Calculated properties

We ran RPBE//r2SCAN+rVV10 on the ligand transfer F* + SiHCl(CH3)2 → Cl* + SiHF(CH3)2, which hands Cl to a top Si atom (originally bonded to 3 O and 1 F) on amorphous SiO₂ with 4.1×10¹⁴ F atoms/cm² (1.45 nm² surface cell) (remark: r2SCAN+rVV10 missed its lab check on barriers; one patch of a glass that a learned potential made) and found that its barrier height measured from the adsorbed state is 1.71 eV, its ΔE_TS (relative to the separated reactants) is 2.20 eV, its E_TS − E_products(ads) is 1.13 eV and its largest cumulative energy rise from any state to a later one on the reaction and desorption pathway is 2.20 eV.

We ran RPBE//r2SCAN+rVV10 on the etch step (*N)2SiF2 + CH3F(g) → (*N)SiF3 + *N(CH3) (CH3F breaking the Si-N back bond; once the site has reacted with 1 HF) on amorphous Si3N4 with 4.3 F and 4.3 NH per nm² (at the Si that starts bonded to F at 1.58, F at 1.58, N at 1.72 and N at 1.74 Å, whose 1.72 Å bond breaks, 1.16 nm² cell) (remark: r2SCAN+rVV10 missed its lab check on barriers; its edge-sharing tetrahedra may be unusually reactive; one patch of a glass that a learned potential made; one site of one small amorphous model; the surface is metastable, as it has a lower form) and found that its barrier height ΔE‡ above the adsorbed pre-reaction complex is 2.91 eV, its ΔE_TS vs. isolated reactants is 2.96 eV, its E_a,rev is 3.29 eV and its ΔE‡_overall (maximum of E_j − E_i with state j after state i) is 2.96 eV.